Relaxed structures from a DFT study of the reaction SiH4* + Br* → SiH3* + HBr* on Si-terminated Mo3Si(110) precovered with 7.4 Br per nm²

They can include metastable forms and reference structures, such as a clean host or a free molecule. Learned potentials proposed many of the starting structures, and made any amorphous part.

A slab (Br10Mo48Si24), relaxed in rev-vdW-DF2 with the first 32 atoms held:
82
Lattice="11.9807 0 0 -3.9936 11.2955 0 0 0 25" pbc="T T F"
Si 5.99 0 6
Si 9.984 1.412 6
Si 1.997 2.824 6
Si 5.99 4.236 6
Si -1.997 5.648 6
Si 1.997 7.06 6
Si 5.99 8.472 6
Si -1.997 9.884 6
Mo 0.499 0.706 6.865
Mo 3.494 0.706 6.865
Mo -0.499 3.53 6.865
Mo 8.486 3.53 6.865
Mo 4.493 6.354 6.865
Mo 7.488 6.354 6.865
Mo 0.499 9.178 6.865
Mo 3.494 9.178 6.865
Mo 7.987 0.706 7.729
Mo 5.99 2.118 7.729
Mo 3.994 3.53 7.729
Mo 1.997 4.942 7.729
Mo 0 6.354 7.729
Mo -1.997 7.766 7.729
Mo 7.987 9.178 7.729
Mo 5.99 10.589 7.729
Mo 1.498 2.118 8.594
Mo 10.483 2.118 8.594
Mo 6.489 4.942 8.594
Mo 9.485 4.942 8.594
Mo 2.496 7.766 8.594
Mo 5.491 7.766 8.594
Mo -1.498 10.589 8.594
Mo 1.498 10.589 8.594
Si 4.004 1.418 9.406
Si 7.982 2.811 9.45
Si 4.001 5.633 9.415
Si 7.975 7.07 9.435
Si -0.007 8.483 9.438
Si 7.988 11.287 9.408
Si -0.01 4.242 9.454
Si 3.998 9.891 9.454
Mo 9.445 0.662 10.337
Mo 5.462 3.432 10.338
Mo 2.549 3.601 10.292
Mo 1.439 6.293 10.33
Mo -1.488 6.443 10.319
Mo 6.566 0.778 10.368
Mo -2.57 9.08 10.367
Mo 6.556 9.261 10.373
Mo 1.994 0.701 11.089
Mo -0.006 2.116 11.132
Mo 7.996 4.952 11.117
Mo 5.989 6.353 11.083
Mo 3.94 7.737 11.082
Mo 0.059 10.618 11.089
Mo 9.983 3.515 11.165
Mo 1.998 9.163 11.156
Mo 4.378 1.92 12.033
Mo 3.533 5.078 12.027
Mo 0.47 4.871 12.09
Mo -0.365 7.841 12.066
Mo 4.409 10.51 12.066
Mo 7.66 10.756 12.065
Mo 7.636 2.308 12.233
Mo 8.287 7.696 12.246
Si -1.842 9.925 12.636
Si 1.998 2.882 12.682
Si 6.026 4.24 12.659
Si -1.897 5.643 12.692
Si 5.828 8.364 12.668
Si 6.023 0.01 12.842
Si 10.012 1.384 12.84
Si 1.972 6.985 12.88
Br 8.008 9.55 14.355
Br 3.179 1.942 14.531
Br 4.827 5.069 14.489
Br -0.732 8.893 14.499
Br 4.743 9.368 14.524
Br 8.805 6.17 14.602
Br 7.571 2.69 14.737
Br 10.84 1.656 14.989
Br 1.834 11.025 15.116
Br 2.082 7.084 15.189
